crystal; symmetry; method; result
Sr3YAg4; P4/mmm, No. 123; r2SCAN; "unscreened free-carrier plasma energy ħω_p 4.65 eV; smallest principal value of unscreened ħω_p 4.24 eV; lowest plasmon energy 10.30 eV; plasmonic figure of merit −ε′/ε″ at 633 nm 0.02; solar absorptance αs (opaque) 40 %; daylight transmission at 10 nm thickness 45 %"
InTe; P6_3/mmc, No. 194; r2SCAN+rVV10; "plasma frequency ωp 4.79 eV; rms band velocity at the Fermi level 9.19 ×10⁵ m/s; ρ0λ product 20.4 ×10⁻¹⁶ Ω m²; minimum plasma energy ħω_p 4.13 eV; largest principal value of ωp 5.91 eV; resistivity scaling figure of merit ρλ for the best axis 14.1 ×10⁻¹⁶ Ω m²"
CsTlCeF6; P312, No. 149; r2SCAN with spin–orbit coupling; "spin splitting of the valence band 2 meV; energy separation of the spin-split conduction bands 1 meV"
BaY4S6; Cmcm; r2SCAN; E_form -2.38 eV/atom